Computed values

r2SCAN+rVV10//rev-vdW-DF2 gives the reaction Ru(C2H5)Cp(CO)2* → RuCp(CO)2* + C2H5* on Ru(0001) precovered with 10.1 H per nm² (simulation cell of 1.59 nm² in the surface plane) (remark: the same calculation in rev-vdW-DF2 missed its lab check on clean surfaces' barriers; the search may have missed a lower arrangement of the layer) an activation barrier from the adsorbed reactant of 0.52 eV, an energy of the transition state relative to the gas-phase reactant of -2.40 eV and an energy of the transition state less that on the clean surface, both relative to the gas of 0.52 eV.

scalar-relativistic r2SCAN predicts that an isolated pair of neutral Cd and Hg atoms (lowest electronic state found) has a highest occupied orbital energy (0.9 Å apart) of -6.67 eV, a highest occupied orbital energy (1 Å apart) of -6.34 eV, a highest occupied orbital energy (1.1 Å apart) of -6.05 eV, a highest occupied orbital energy (1.2 Å apart) of -5.58 eV, a highest occupied orbital energy (1.3 Å apart) of -4.68 eV and a highest occupied orbital energy (1.4 Å apart) of -4.22 eV.

r2SCAN predicts that a Zn atom (bonded to 3 O; to 4 O without the defect; 2.61 Å from the defect) at an O vacancy (charge +2; the missing O was bonded to 2 In and 2 Zn; nearest metals Zn at 2.3 Å, In at 2.5 Å, Zn at 2.6 Å, In at 3.1 Å and In at 3.3 Å) in amorphous mixed oxide of indium, gallium and zinc in the atomic proportions 4:2:3 (remark: such values missed their lab check; a learned potential made the glass) has a quadrupole coupling C_Q of ⁶⁷Zn of 55.0 MHz and a field-gradient asymmetry η of 0.19.

r2SCAN+rVV10 gives a cluster of 3 Ir atoms on the 2×1-reconstructed Ge(100) surface with one H adsorbed on each dimer atom (most stable structure found, including reactions with the surface) (remark: this method missed its lab check; it reacts with the surface, and a lower structure may well be missing) a binding energy per atom against isolated adatoms (positive if bound) of 0.97 eV, an energy per atom relative to the bulk metal of 1.47 eV and a binding energy per atom against free atoms (positive if bound) of 6.11 eV.

r2SCAN+rVV10 gives ZrO2 in the antipolar Pbca structure with a cation-site Ge doping level of 6.25% (epitaxially strained to the (001) plane of the polar phase at +3% biaxial strain, in its own lowest-energy orientation, single Zr30Ge2O64 SQS) (remark: not checked against measurements) a shortest edge of the pseudocubic cell of 4.894 Å, a middle edge of the pseudocubic cell of 5.193 Å and a longest edge of the pseudocubic cell of 5.455 Å.

ωB97M-V/C-PCM//B3LYP-D4 gives the reaction in which the F⁻ anion splits the Si–O bond of Si(OH)3–OTi(OH)3 (a cluster model of titanium silicate) in water (explicit solvation by 3 further H2O, 1 mol dm⁻³ etchant, by an associative mechanism) (remark: this method missed its lab check; includes the metal's uptake of water; the metal may hold too few waters; forms with a further bridge, which can be much lower, were left out) a Gibbs energy of the reactant complex relative to the separated reactants (25 °C) of -14.1 kJ/mol, a Gibbs energy of the first transition state relative to the separated reactants (Si-F forms, 25 °C) of 25.0 kJ/mol, a Gibbs energy of the intermediate relative to the separated reactants (adduct, 25 °C) of -7.4 kJ/mol, a Gibbs energy of the second transition state relative to the separated reactants (Si-O breaks, 25 °C) of 28.1 kJ/mol and a Gibbs energy of the product complex relative to the separated reactants (25 °C) of 0.2 kJ/mol.

rev-vdW-DF2 predicts that SiH2F/CoSi2(111) (Si-terminated) has a net Bader charge on the adsorbate of -0.01 e, a work function change on adsorption (one adsorbate per 1.12 nm²) of 0.29 eV and a highest harmonic wavenumber of the adsorbate of 2090 cm-1.

r2SCAN on HSE06 geometries gives Ga on Si's site in α-quartz SiO2 [P3221] (charge 0, spin 1/2, about C1 symmetry, nucleus: O with 1 Si at 1.69 Å and 1 Ga at 2.00 Å, with the most spin) (remark: HSE06, which gave the structure, may spread the hole too far) a quadrupole coupling eQVzz/h of ¹⁷O of -11.0 MHz and a net spin on the atom (in its Voronoi cell) of 0.725 electrons.